Q: What does SCAN give for gold?
A: The density of states within about 0.4 eV of the Fermi energy is 0.294 states/eV per atom.

Q: What does PBE+D3(BJ) give for a P-on-S substitution in NbMoSSe3 (#156) (1/4 substitution)?
A: The density of states within about 0.4 eV of the Fermi energy is 0.389 states/eV per atom.

Task: estimate the r2SCAN meta-GGA result for a neutral Pd-on-Si antisite (site 1 of 2) in Pd2Si (P31m) (27-atom cell).
Answer: density of states within about 0.4 eV of the Fermi energy 0.321 states/eV per atom

Task: estimate the DFT (PBE) result for Ba on a lattice site in silver (3.7% Ba doping) (remark: doubtful: the k-mesh, or the interpolation on it, may be too coarse).
Answer: density of states within about 0.4 eV of the Fermi energy 0.296 states/eV per atom

Task: estimate the AM05 result for indium monotelluride-II.
Answer: density of states within about 0.4 eV of the Fermi energy 0.417 states/eV per atom

Q: What does r2SCAN meta-GGA give for a neutral La vacancy in lanthanum hexaboride (#221) (28-atom supercell)?
A: The density of states within about 0.4 eV of the Fermi energy is 0.057 states/eV per atom.

Q: What does r2SCAN+rVV10 give for a neutral Pt vacancy in Pt2Si3 (#194) (30-atom supercell)?
A: The density of states within about 0.4 eV of the Fermi energy is 0.231 states/eV per atom.

Task: estimate the AM05 result for Ta on a lattice site in fcc titanium (1/27 substitution).
Answer: density of states within about 0.4 eV of the Fermi energy 1.692 states/eV per atom

Task: estimate the r2SCAN meta-GGA result for W3MoTe8 (Pm).
Answer: density of states within about 0.4 eV of the Fermi energy 0.263 states/eV per atom

Task: estimate the PBE+U result for an O-on-N substitution in titanium nitride (1/16 substitution).
Answer: density of states within about 0.4 eV of the Fermi energy 0.386 states/eV per atom

Task: estimate the DFT-LDA result for Ga substituting for Sn in La5Sn3 (P63/mcm) (16.7% Ga).
Answer: density of states within about 0.4 eV of the Fermi energy 1.146 states/eV per atom

Q: What does PBE+D3(BJ) give for Ti3Mo2WSe12 (#189) (remark: doubtful: the average over energy may be far from the value at the Fermi level itself, and can even change the other way)?
A: The density of states within about 0.4 eV of the Fermi energy is 0.306 states/eV per atom.